Computed values

We ran an independent-particle absorption spectrum (r2SCAN, shifted to HSE06's gap) on BeB2O4 in Pc (gap: HSE06, wavelength: 589, thickness: 500) and found that its calculated height of the onset of absorption above the band gap is 0.44 eV, its refractive index at 589 nm is 1.68 and its birefringence at 589 nm is 0.005.
We ran a search for hops corrected in HSE06 (with a learned potential, which alone relaxed some or all structures) on AgBI4 in I-4 (ion: Ag, by: vacancy, directions: 1) and found that its migration barrier for Ag by vacancies along the easiest path, by HSE06 is 0.44 eV.